Relaxed structures from a DFT study of S on Te's site at the Te core of the 30° Shockley partial in CdTe (F-43m)

They can include metastable forms and reference structures, such as a clean host or a free molecule. Learned potentials proposed many of the starting structures, and made any amorphous part.

The defect in the dipole's cell (Cd288STe287), relaxed in r2SCAN:
576
Lattice="24.8616 -22.7179 1.0841 23.4425 22.7179 -1.3517 0 0 18.5481" pbc="T T T"
Cd 33.184 11.887 -0.664
Te 30.524 10.892 -0.551
Cd 17.085 11.754 -0.555
Te 17.122 14.618 -0.552
Te 27.884 7.087 -0.456
Cd 22.462 7.976 -0.451
Cd 30.539 8.066 -0.53
Te 22.469 10.827 -0.489
Cd 25.144 11.792 -0.489
Te 25.173 14.633 -0.463
Cd 19.815 15.553 -0.473
Cd 27.852 15.609 -0.506
Cd 27.947 4.256 -0.36
Te 19.881 18.406 -0.391
Te 27.906 18.442 -0.421
Cd 22.579 19.371 -0.373
Te 30.871 -0.51 -0.133
Cd 25.503 0.465 -0.14
Cd 33.48 0.516 -0.134
Cd 17.245 0.295 -0.047
Te 20.351 -4.252 0.132
Cd 31.1 -3.351 0.106
Cd 23.008 -3.317 0.062
Te 36.619 -4.211 0.202
Te 17.763 -8.029 0.347
Cd 36.598 -7.098 0.321
Cd 15.055 -3.116 0.377
Cd 12.437 -7.045 0.621
Cd 39.329 -3.386 0.607
Te 9.757 -8.017 0.735
Te 12.439 -4.247 0.705
Cd 7.147 -3.284 0.848
Te 7.26 -0.452 0.948
Te 39.591 -0.506 0.912
Te 47.591 -0.5 0.853
Cd 44.946 0.467 0.917
Cd 4.621 0.497 1.078
Te 4.879 3.331 1.323
Cd 7.605 4.245 1.332
Cd 39.95 4.379 1.324
Te 7.656 7.1 1.437
Te 39.927 7.18 1.408
Cd 37.23 0.759 1.566
Te 13.131 3.117 1.579
Te 37.248 3.513 1.637
Cd 10.374 7.97 1.552
Cd 34.533 8.134 1.627
Te 34.53 10.942 1.644
Cd 13.067 11.781 1.639
Te 15.756 7.02 1.728
Cd 15.768 4.154 1.783
Te 31.896 7.116 1.785
Cd 18.435 7.962 1.816
Te 18.44 10.822 1.769
Te 26.501 10.86 1.828
Cd 21.12 11.768 1.825
Cd 29.17 11.83 1.771
Te 21.154 14.618 1.845
Te 29.183 14.659 1.806
Cd 13.613 0.228 1.86
Te 21.247 3.29 1.931
Cd 31.929 4.296 1.867
Te 23.849 7.071 1.873
Cd 26.517 8.025 1.859
Cd 23.838 15.578 1.857
Te 23.899 18.421 1.94
Cd 26.587 19.4 1.903
Te 29.304 3.291 1.964
Cd 23.912 4.231 1.965
Te 18.824 -0.495 2.225
Te 26.864 -0.493 2.188
Te 34.866 -0.503 2.197
Cd 21.463 0.461 2.158
Cd 29.512 0.466 2.17
Cd 24.402 -18.447 2.441
Te 24.379 -4.259 2.385
Te 32.494 -4.269 2.44
Cd 27.046 -3.327 2.373
Te 21.714 -19.421 2.514
Te 24.471 -15.61 2.528
Cd 27.16 -14.66 2.499
Te 27.176 -11.817 2.524
Cd 29.864 -10.889 2.538
Te 21.782 -8.029 2.546
Te 29.85 -8.038 2.495
Cd 24.453 -7.092 2.486
Cd 32.538 -7.132 2.549
Cd 35.183 -3.373 2.485
Cd 19.003 -3.311 2.464
Cd 19.173 -14.613 2.623
Te 35.245 -11.876 2.619
Cd 21.821 -10.856 2.57
Te 16.366 -4.281 2.625
Te 19.143 -11.797 2.667
Te 37.944 -8.059 2.654
Cd 16.419 -7.088 2.673
Cd 13.77 -10.848 2.85
Cd 40.642 -7.161 2.848
Te 13.756 -8.04 2.92
Te 40.697 -4.291 2.924
Cd 43.414 -3.37 3.014
Cd 11.124 -3.275 3.042
Cd 8.414 -7.078 3.06
Te 8.444 -4.261 3.151
Te 43.594 -0.519 3.225
Cd 40.983 0.513 3.238
Te 11.212 -0.471 3.286
Cd 8.592 0.518 3.258
Te 3.278 -0.476 3.388
Cd 0.63 0.477 3.447
Te 41.182 3.317 3.626
Te 8.954 3.33 3.657
Cd 38.587 8.12 3.74
Cd 11.734 4.129 3.833
Te 11.706 7.008 3.88
Te 35.9 7.213 3.936
Cd 35.852 4.419 3.969
Cd 14.393 7.94 4.043
Te 14.405 10.818 3.97
Cd 33.177 11.872 3.973
Te 17.208 3.267 4.141
Cd 30.536 8.06 4.106
Te 22.477 10.847 4.148
Te 30.517 10.884 4.085
Cd 17.088 11.755 4.084
Cd 25.153 11.802 4.148
Te 17.123 14.619 4.085
Cd 27.852 15.612 4.131
Te 33.281 3.32 4.193
Cd 19.87 4.216 4.243
Te 19.812 7.064 4.15
Te 27.881 7.084 4.178
Cd 22.487 8.002 4.189
Te 25.173 14.641 4.173
Cd 19.816 15.553 4.164
Te 19.88 18.406 4.247
Te 27.899 18.445 4.213
Te 25.293 3.295 4.294
Cd 27.945 4.253 4.274
Cd 22.578 19.371 4.265
Te 14.901 -0.523 4.44
Te 22.848 -0.483 4.487
Te 30.869 -0.509 4.505
Cd 25.499 0.466 4.49
Cd 33.479 0.515 4.503
Cd 17.517 0.45 4.572
Cd 28.413 -18.447 4.729
Te 28.419 -4.264 4.703
Cd 23.02 -3.31 4.698
Cd 31.097 -3.349 4.742
Te 25.713 -19.406 4.754
Cd 20.427 -18.434 4.84
Te 28.489 -15.602 4.815
Cd 31.191 -14.678 4.842
Cd 25.832 -10.874 4.842
Te 25.805 -8.035 4.808
Cd 28.483 -7.108 4.806
Te 20.368 -4.263 4.776
Te 36.619 -4.213 4.839
Te 20.468 -15.606 4.933
Cd 23.151 -14.65 4.852
Te 23.151 -11.816 4.886
Te 31.212 -11.823 4.859
Cd 33.914 -10.925 4.938
Te 33.914 -8.053 4.876
Cd 20.431 -7.087 4.869
Cd 17.801 -10.855 4.996
Te 17.767 -8.04 4.988
Cd 36.597 -7.101 4.956
Cd 15.036 -3.286 4.952
Te 15.121 -11.788 5.156
Cd 39.329 -3.387 5.244
Cd 12.419 -7.085 5.254
Te 9.737 -8.032 5.373
Te 12.399 -4.282 5.351
Cd 7.141 -3.29 5.48
Te 47.59 -0.501 5.492
Te 7.257 -0.456 5.584
Te 39.592 -0.507 5.55
Cd 44.944 0.468 5.554
Cd 4.619 0.498 5.716
Cd 12.514 0.289 5.791
Te 4.886 3.331 5.958
Cd 7.616 4.243 5.986
Cd 39.95 4.377 5.962
Te 39.927 7.178 6.046
Te 7.662 7.098 6.079
Cd 37.231 0.757 6.205
Te 13.042 3.157 6.17
Cd 10.388 7.942 6.217
Te 37.248 3.512 6.275
Cd 34.533 8.131 6.264
Te 34.531 10.939 6.281
Cd 13.064 11.784 6.274
Cd 15.746 4.07 6.434
Te 15.739 6.968 6.37
Te 31.896 7.115 6.422
Te 18.433 10.812 6.408
Cd 29.171 11.83 6.409
Te 29.178 14.658 6.443
Cd 31.928 4.294 6.504
Te 23.86 7.078 6.511
Cd 18.406 7.947 6.458
Cd 26.526 8.028 6.497
Te 26.502 10.863 6.465
Cd 21.113 11.763 6.464
Te 21.152 14.616 6.483
Cd 23.836 15.578 6.496
Cd 26.587 19.398 6.543
Te 21.27 3.297 6.575
Te 29.303 3.292 6.601
Cd 23.931 4.239 6.607
Te 23.898 18.421 6.578
Te 26.859 -0.49 6.822
Te 34.865 -0.503 6.834
Cd 21.512 0.467 6.804
Cd 29.508 0.466 6.807
Te 18.877 -0.482 6.888
Te 24.379 -4.255 7.025
Cd 27.046 -3.324 7.012
Cd 24.399 -18.446 7.077
Cd 27.157 -14.658 7.134
Te 29.849 -8.036 7.13
Cd 24.452 -7.09 7.125
Te 32.492 -4.266 7.075
Cd 35.183 -3.374 7.121
Cd 18.992 -3.308 7.078
Te 21.711 -19.42 7.152
Te 24.468 -15.609 7.165
Te 27.173 -11.815 7.161
Cd 21.822 -10.856 7.21
Cd 29.861 -10.887 7.171
Te 21.781 -8.029 7.19
Cd 32.537 -7.129 7.18
Cd 19.174 -14.616 7.263
Te 35.249 -11.895 7.262
Te 19.144 -11.799 7.309
Te 37.944 -8.057 7.29
Cd 16.42 -7.082 7.308
Te 16.358 -4.277 7.269
Cd 13.771 -10.847 7.486
Cd 40.642 -7.16 7.485
Te 13.756 -8.039 7.557
Te 40.698 -4.291 7.561
Cd 8.407 -7.078 7.701
Cd 43.415 -3.369 7.651
Cd 11.087 -3.219 7.664
Te 8.428 -4.263 7.789
Te 43.596 -0.518 7.865
Cd 8.655 0.426 7.899
Cd 40.986 0.514 7.875
Te 3.278 -0.477 8.027
Te 11.247 -0.484 8.125
Cd 0.629 0.478 8.084
Te 8.933 3.28 8.305
Te 41.183 3.318 8.265
Cd 38.587 8.121 8.377
Cd 11.706 4.029 8.504
Te 11.711 6.947 8.538
Cd 35.851 4.419 8.606
Te 35.899 7.213 8.574
Te 14.402 10.816 8.602
Cd 33.178 11.872 8.609
Cd 14.379 7.939 8.666
Cd 30.54 8.061 8.745
Te 30.518 10.885 8.723
Cd 17.085 11.756 8.719
Te 17.123 14.621 8.722
Te 17.2 3.23 8.786
Te 33.28 3.32 8.831
Te 19.811 7.057 8.781
Te 27.885 7.087 8.818
Cd 22.485 8 8.823
Te 22.477 10.846 8.785
Cd 25.153 11.802 8.785
Te 25.174 14.641 8.811
Cd 19.816 15.555 8.802
Cd 27.852 15.613 8.769
Te 25.301 3.297 8.937
Cd 19.851 4.205 8.87
Cd 27.952 4.256 8.914
Te 19.883 18.408 8.884
Te 27.899 18.446 8.854
Cd 22.581 19.373 8.905
Te 14.866 -0.557 8.963
Te 22.863 -0.48 9.143
Te 30.865 -0.509 9.143
Cd 25.513 0.467 9.135
Cd 33.475 0.515 9.14
Cd 17.448 0.377 9.219
Te 28.418 -4.264 9.341
Cd 23.013 -3.311 9.337
Te 25.712 -19.405 9.388
Cd 28.411 -18.447 9.36
Te 28.487 -15.602 9.448
Te 25.805 -8.033 9.447
Cd 28.484 -7.109 9.444
Te 20.355 -4.252 9.408
Cd 31.097 -3.35 9.381
Cd 20.428 -18.431 9.48
Cd 31.185 -14.67 9.473
Cd 23.153 -14.65 9.491
Te 23.152 -11.816 9.526
Te 31.212 -11.816 9.492
Cd 25.833 -10.873 9.481
Te 33.914 -8.042 9.508
Cd 20.426 -7.076 9.508
Te 36.619 -4.211 9.476
Te 20.468 -15.603 9.575
Cd 17.8 -10.851 9.635
Cd 33.911 -10.91 9.561
Te 17.764 -8.035 9.628
Cd 36.599 -7.099 9.594
Cd 15.045 -3.245 9.626
Te 15.121 -11.787 9.793
Cd 12.417 -7.074 9.891
Cd 39.33 -3.386 9.88
Te 9.739 -8.034 10.008
Te 12.4 -4.278 9.965
Cd 7.139 -3.281 10.124
Te 47.598 -0.499 10.135
Te 39.591 -0.505 10.186
Te 7.246 -0.449 10.239
Cd 44.951 0.468 10.193
Cd 4.609 0.498 10.36
Te 4.873 3.332 10.595
Cd 7.594 4.254 10.602
Cd 39.95 4.381 10.599
Te 7.655 7.108 10.709
Te 39.926 7.182 10.684
Cd 37.23 0.759 10.84
Cd 10.372 7.98 10.814
Te 13.118 3.179 10.875
Te 37.249 3.514 10.912
Cd 34.534 8.132 10.903
Te 34.53 10.94 10.919
Cd 13.07 11.785 10.911
Te 15.761 7.036 11.003
Te 18.443 10.835 11.045
Cd 29.173 11.834 11.047
Cd 15.776 4.168 11.051
Cd 31.929 4.295 11.143
Te 23.857 7.079 11.148
Te 31.897 7.115 11.061
Cd 18.439 7.976 11.091
Cd 26.524 8.03 11.135
Te 26.504 10.866 11.102
Cd 21.125 11.776 11.101
Te 21.158 14.626 11.12
Te 29.183 14.663 11.08
Cd 23.843 15.584 11.135
Te 21.263 3.3 11.208
Te 29.304 3.292 11.242
Cd 23.926 4.24 11.242
Te 23.905 18.426 11.217
Cd 26.594 19.404 11.186
Cd 13.592 0.309 11.258
Cd 29.508 0.466 11.449
Te 18.874 -0.485 11.533
Te 26.859 -0.49 11.472
Te 34.864 -0.502 11.47
Cd 21.51 0.473 11.451
Cd 27.045 -3.324 11.65
Cd 24.404 -18.447 11.716
Te 24.376 -4.254 11.663
Te 32.493 -4.269 11.713
Cd 19.006 -3.308 11.732
Te 21.716 -19.421 11.788
Te 24.473 -15.61 11.802
Cd 27.162 -14.661 11.773
Te 27.178 -11.817 11.797
Cd 21.819 -10.852 11.847
Cd 29.866 -10.889 11.811
Te 21.777 -8.025 11.826
Te 29.851 -8.038 11.767
Cd 24.45 -7.088 11.763
Cd 32.539 -7.133 11.82
Cd 35.183 -3.373 11.757
Cd 19.172 -14.606 11.902
Te 35.246 -11.868 11.889
Te 37.946 -8.055 11.927
Te 16.37 -4.285 11.91
Te 19.139 -11.788 11.953
Cd 16.421 -7.093 11.956
Cd 13.77 -10.848 12.124
Cd 40.644 -7.159 12.123
Te 13.754 -8.04 12.191
Te 40.699 -4.289 12.198
Cd 8.413 -7.074 12.334
Cd 43.415 -3.369 12.289
Cd 11.127 -3.275 12.311
Te 8.444 -4.256 12.424
Te 43.595 -0.518 12.499
Cd 8.586 0.532 12.544
Cd 40.984 0.515 12.51
Te 11.197 -0.472 12.617
Te 3.293 -0.473 12.684
Cd 0.641 0.476 12.73
Te 8.947 3.345 12.927
Te 41.183 3.319 12.9
Cd 38.588 8.126 13.016
Cd 11.711 4.186 13.112
Cd 35.852 4.422 13.244
Te 11.699 7.052 13.159
Te 35.901 7.217 13.212
Te 14.407 10.829 13.245
Cd 33.178 11.876 13.247
Cd 14.397 7.952 13.317
Te 17.208 3.283 13.414
Te 19.815 7.071 13.424
Cd 30.537 8.062 13.382
Te 22.481 10.851 13.423
Te 30.519 10.887 13.361
Cd 17.092 11.761 13.361
Cd 25.157 11.806 13.424
Te 17.125 14.624 13.361
Te 25.181 14.646 13.449
Cd 19.819 15.555 13.441
Cd 27.86 15.619 13.408
Te 33.283 3.321 13.469
Cd 19.874 4.223 13.513
Te 27.882 7.086 13.456
Cd 22.49 8.007 13.463
Te 19.883 18.408 13.522
Te 27.916 18.452 13.492
Cd 22.581 19.372 13.542
Te 25.293 3.296 13.575
Cd 27.945 4.254 13.552
Te 14.917 -0.501 13.767
Te 22.841 -0.478 13.8
Te 30.87 -0.509 13.78
Cd 25.494 0.466 13.78
Cd 33.48 0.516 13.777
Cd 17.534 0.475 13.854
Te 25.716 -19.406 14.029
Cd 28.416 -18.448 14.007
Te 28.42 -4.264 13.977
Cd 23.018 -3.307 13.978
Cd 31.098 -3.349 14.016
Cd 20.429 -18.433 14.114
Te 28.493 -15.603 14.089
Cd 31.194 -14.678 14.12
Cd 23.153 -14.649 14.125
Te 31.214 -11.822 14.133
Cd 25.834 -10.875 14.115
Te 33.915 -8.05 14.148
Te 25.807 -8.035 14.081
Cd 20.425 -7.081 14.149
Cd 28.485 -7.109 14.079
Te 20.362 -4.256 14.053
Te 36.619 -4.211 14.112
Te 20.47 -15.605 14.208
Te 23.153 -11.815 14.159
Cd 33.915 -10.923 14.21
Cd 36.598 -7.099 14.23
Cd 15.028 -3.275 14.224
Cd 17.797 -10.834 14.281
Te 17.756 -8.016 14.288
Te 15.121 -11.781 14.432
Cd 12.419 -7.082 14.526
Cd 39.33 -3.386 14.517
Te 9.738 -8.028 14.645
Te 12.398 -4.278 14.624
Cd 7.16 -3.278 14.76
Te 39.591 -0.505 14.822
Te 47.591 -0.5 14.768
Cd 44.945 0.468 14.828
Te 7.305 -0.446 14.9
Cd 4.658 0.494 15.009
Cd 12.528 0.316 15.099
Te 4.891 3.33 15.236
Cd 39.952 4.38 15.235
Cd 7.62 4.241 15.268
Te 39.928 7.181 15.319
Te 13.026 3.185 15.432
Te 7.662 7.098 15.358
Cd 37.231 0.76 15.477
Te 37.25 3.515 15.548
Cd 10.382 7.957 15.503
Cd 34.534 8.138 15.539
Te 15.737 6.97 15.644
Te 34.534 10.947 15.556
Cd 13.064 11.789 15.551
Cd 15.734 4.074 15.705
Te 31.898 7.118 15.697
Cd 18.407 7.943 15.735
Te 18.434 10.808 15.684
Te 26.504 10.863 15.74
Cd 21.114 11.761 15.741
Cd 29.173 11.835 15.685
Te 29.189 14.664 15.719
Cd 31.928 4.298 15.779
Te 23.853 7.072 15.787
Cd 26.521 8.027 15.773
Te 21.154 14.614 15.758
Cd 23.838 15.576 15.771
Cd 26.592 19.397 15.818
Te 21.253 3.291 15.853
Te 29.304 3.292 15.877
Cd 23.917 4.233 15.884
Te 23.903 18.42 15.853
Te 26.864 -0.492 16.103
Te 34.867 -0.502 16.107
Cd 21.459 0.461 16.107
Cd 29.511 0.467 16.083
Te 18.81 -0.477 16.207
Te 24.38 -4.258 16.3
Te 32.494 -4.267 16.349
Cd 27.048 -3.326 16.287
Te 21.713 -19.42 16.424
Cd 24.401 -18.446 16.352
Te 24.471 -15.61 16.438
Cd 27.16 -14.66 16.408
Te 27.176 -11.816 16.434
Cd 29.864 -10.888 16.446
Te 29.851 -8.037 16.403
Cd 24.454 -7.092 16.398
Cd 35.184 -3.373 16.394
Cd 18.986 -3.302 16.352
Cd 19.175 -14.613 16.535
Te 35.247 -11.882 16.541
Cd 21.824 -10.855 16.483
Te 21.783 -8.028 16.463
Cd 32.539 -7.13 16.454
Te 19.146 -11.796 16.582
Te 37.944 -8.053 16.565
Cd 16.405 -7.025 16.604
Te 16.333 -4.215 16.572
Cd 13.773 -10.837 16.763
Te 13.756 -8.027 16.832
Cd 40.642 -7.158 16.76
Te 40.697 -4.289 16.835
Cd 43.414 -3.368 16.925
Cd 8.42 -7.067 16.978
Cd 11.121 -3.203 16.954
Te 8.457 -4.25 17.066
Te 43.593 -0.518 17.136
Cd 40.983 0.514 17.148
Cd 8.761 0.413 17.207
Te 3.282 -0.478 17.301
Cd 0.633 0.478 17.358
Te 11.369 -0.477 17.472
Te 41.183 3.318 17.537
Te 8.949 3.278 17.582
Cd 38.588 8.123 17.651
Cd 11.717 4.039 17.786
Te 11.712 6.952 17.817
Te 35.9 7.216 17.847
Cd 35.852 4.422 17.879
Cd 14.381 7.939 17.941
Te 14.401 10.816 17.877
Te 17.143 3.161 18.057
Te 33.282 3.321 18.104
Cd 19.799 4.151 18.146
Te 19.791 7.014 18.056
Te 25.296 3.294 18.211
Te 22.853 -0.486 18.418
S 14.947 -0.658 18.496
Cd 28.415 -18.448 18.637
Te 28.422 -4.266 18.614
Te 25.715 -19.405 18.664
Te 28.487 -15.603 18.724
Te 25.808 -8.036 18.719
Cd 28.487 -7.111 18.717
Cd 20.429 -18.434 18.752
Te 20.47 -15.607 18.844
Cd 23.154 -14.651 18.763
Cd 31.185 -14.672 18.752
Te 23.155 -11.818 18.797
Te 31.211 -11.818 18.769
Cd 25.835 -10.875 18.753
Cd 33.909 -10.909 18.844
Te 33.913 -8.041 18.785
Cd 20.428 -7.074 18.781
Cd 17.799 -10.845 18.904
Te 15.122 -11.784 19.067
